{"compound": "Sr2LiGe3", "space_group": "Fddd", "method": "r²SCAN", "Fermi-level density of states [per eV per atom]": 0.16}
{"compound": "Ga4Ti2Dy", "space_group": "I4/mmm", "method": "r²SCAN", "Fermi-level density of states [per eV per atom]": 0.51}